Simulation summary

formula & symmetry & case & method & remark & result \\
\hline
Ge$_{2}$Sb$_{2}$Te$_{5}$ & Cm & (010) slab, 12.2-Å-thick slab & hybrid DFT (HSE06) & - & valence band maximum below the vacuum level 4.84 eV \\
Hf$_{2}$CN & P4/mmm & point defect B$_{C}$, B doping level: 12.5% & rev-vdW-DF2 & - & electronic density of states near the Fermi level (within about 0.4 eV) 0.200 states/eV per atom \\
ScInN2 & P2/m & C substituting for N (site 3 of 4), 1 in 12 & mBJ & - & M$_{tot}$ per cell 1 Bohr magnetons; largest atomic spin magnetic moment 0.322 Bohr magnetons \\
BiSbSeTe$_{2}$ & R3m & ultrathin sheet, number of layers: 2 & DFT-LDA & doubtful & E$_{vac}$ − E$_{CBM}$ 5.18 eV \\
zinc blende InN & - & neutral point defect v$_{N}$, 32-atom supercell, N-rich conditions & MACE-MPA-0 (machine-learned potential) & - & defect formation enthalpy ΔH$_{f}$ 1.17 eV \\
LaTaO$_{4}$ & Cmc2$_{1}$ & - & DFT (PBEsol) & - & ΔE$_{f}$ -3.33 eV per atom \\
Hg$_{6}$SeTe$_{5}$ & Cm & - & PET-OMAD-S (machine-learned potential) & - & cell volume per atom 33.6 Å^3/atom \\
InAlSb2 & P3m1 & P substituting for Sb (site 3 of 6), 1 in 18 & DFT (PBEsol) & - & lattice constant a 4.457 Å; c lattice constant 21.84 Å; mean distance between the dopant and its 4 nearest neighbours 2.569 Å; relative variation of the volume per atom -1.729 % \\
MgHgS$_{2}$ & P4/mmm & (110) slab, 16.3-Å-thick slab & DFT (PBEsol) & doubtful: it includes the strain energy of another functional's geometry & γ$_{surf}$ 0.37 J/m² \\
ZrTiN$_{2}$ & R$\bar{3}$m & point defect Hf$_{Ti}$, Hf doping level: 12.5% & DFT (r2SCAN) & - & electronic density of states near the Fermi level (within about 0.4 eV) 0.361 states/eV per atom \\
HfZrCN & R3m & (11$\bar{2}$0) slab, 9.8-Å-thick slab & vdW-DF & - & electronic density of states near the Fermi level (within about 0.2 eV) 0.389 states/eV per atom \\
wurtzite AlP & - & - & DFT (PBEsol) & - & cell volume per atom 20.5 Å^3/atom \\
GaIn3O6 & R3 & - & PBE+D3 & - & cell volume per atom 12.4 Å^3/atom \\
MoAg & P2$_{1}$/m & (010) slab, 12.3-Å-thick slab & DFT (PBEsol) & - & electronic density of states near the Fermi level (within about 0.2 eV) 0.724 states/eV per atom \\
Ti3MoN2 & Imm2 & - & SevenNet-l3i5 (machine-learned potential) & without LO-TO splitting & maximum zone-center phonon frequency (no LO-TO splitting) 598 1/cm \\
Sb2S3 & - & Cd substituting for Sb (5-fold site) in a sheet, 12.5% Cd & HSE06+D3(BJ) & doubtful & work function 5.74 eV \\
SnGe$_{3}$Si$_{2}$N$_{8}$ & Pm & point defect Al$_{Ge}$ (site 2 of 3), 1 of 6 replaced & hybrid DFT (HSE06) & - & calculated max. energy gap near E$_{F}$ 2.905 eV; calculated gap between the highest occupied and lowest unoccupied levels 0.000 eV; largest atomic spin magnetic moment 0.249 Bohr magnetons \\
NbVO$_{5}$ & Cm & (010) slab, 7.4-Å-thick slab & DFT (PBEsol) & - & γ$_{surf}$ 0.49 J/m² \\
CdZn$_{4}$S$_{3}$Te$_{2}$ & R3m & (11$\bar{2}$0) slab, 6.2-Å-thick slab & PET-MAD-S 1.6 (machine-learned potential) & - & γ$_{surf}$ 0.35 J/m² \\
Ga$_{4}$AlP$_{4}$As & Cm & neutral point defect As$_{P}$ (site 1 of 4), 30-atom cell, chemical potentials of the pure elements & MACE-MPA-0 (machine-learned potential) & - & defect formation enthalpy ΔH$_{f}$ 0.19 eV \\
GeSb2Te4 & R3m & sheet, 1 layer & DFT-LDA & doubtful & E$_{vac}$ − E$_{CBM}$ 5.21 eV \\
NbSnS$_{4}$ & - & ultrathin sheet & DFT-LDA & - & electronic density of states near the Fermi level (within about 0.4 eV) 0.352 states/eV per atom \\
Ta$_{2}$NbC$_{3}$ & Immm & (001) slab, 9.5-Å-thick slab & MS2 & - & electronic density of states near the Fermi level (within about 0.2 eV) 0.374 states/eV per atom \\
HfZrS$_{3}$Se & Pm & point defect P$_{S}$ (site 3 of 3), 1 of 12 replaced & SevenNet-l3i5 (machine-learned potential) & doubtful: it includes the strain energy of another functional's geometry & ΔE$_{sub}$ 2.03 eV \\